crystal & symmetry & method & result \\
\hline
AuSiP & #186 & r2SCAN+rVV10 & min ω_opt(Γ) 50 cm-1; highest Γ-point phonon frequency including LO–TO splitting 571 cm-1 \\
BaAl3Sn & I4mm & PBEsol & heat of formation -0.29 eV atom⁻¹ \\